Calculated properties

diamond cubic elemental silicon, complex formed by substitutional Ge and a C interstitial defect, charge +1, Cs symmetry, local vibrational mode: the highest of 2 | DFT-r2SCAN | ω_harm: 879 cm⁻¹ | harmonic vibrational frequency (64-site supercell, single k-point): 881 cm⁻¹ | ω_harm (¹²C → ¹³C at the defect's C): 853 cm⁻¹ | harmonic frequency with one ²⁸Si atom 1.77 Å from the defect's C replaced by ³⁰Si: 874 cm⁻¹
α-aluminum(III) oxide [R3̄c, #167], complex formed by substitutional C on the Al site and substitutional Ca on the Al site, charge -2, C1 symmetry, local vibrational mode: the 2nd highest of 2, mainly a stretch of O-C | HSE06 at r2SCAN's lattice (remark: its lab check passed, but had no case like this) | ω_harm: 1093 cm⁻¹
α-cristobalite SiO2(101) with 4.9 single silanols per nm², band of the O-H stretch of weakly hydrogen-bonded OH bonded to Si (2 modes per cell) at the reacting site before the step O-H* + HfCp(NMe2)3 → O-Hf(C5H5)(NMe2)2* + HNMe2, 1.6 nm² cell | rev-vdW-DF2 (remark: such values missed their lab check in r2SCAN+rVV10) | intensity-weighted harmonic frequency ΣI_iω_i/ΣI_i: 3539 cm⁻¹
monoclinic hafnium(IV) oxide, complex formed by substitutional Nb on the Hf site and a H interstitial defect, charge 0, C1 symmetry, local vibrational mode: the highest of 3, mainly a stretch of Nb-H | HSE06 at r2SCAN's lattice | ω_harm: 1991 cm⁻¹
β-Si3N4(0001) with 6.0 NH2 and 6.0 NH per nm², band of the free N-H stretch of hydrogen-bonded NH2 bonded to Hf and Si (one mode per cell) at the reacting site after the step N-HfCl3* + NH3 → N-HfCl2(NH2)* + HCl (earlier: HfCl4 binds at N-H and loses Cl as HCl), 1.5 nm² cell | DFT-PBEsol (remark: such values missed their lab check in r2SCAN+rVV10; the product may have lower forms) | harmonic vibrational wavenumber ν̃: 3345 cm⁻¹
CuAu-I ordered In₀.₅Ga₀.₅As [P4̄m2, #115], substitutional O on the As site, In and Ga in alternate (001) planes (the real alloy is mostly random), charge +1, Cs symmetry, local vibrational mode: the highest of 2, mainly a stretch of Ga-O | PBEsol at r2SCAN's lattice | harmonic vibrational frequency (64-site supercell, single k-point): 441 cm⁻¹
indium gallium zinc oxide (InGaZnO₄) [P2/m, #10], N interstitial defect, Ga and Zn ordered in rows, charge +3, C1 symmetry, local vibrational mode: the 3rd highest of 3 found about its light atoms | RPBE at r2SCAN's lattice (remark: its lab check passed, but had no case like this; further local modes may be missing) | ω_harm: 846 cm⁻¹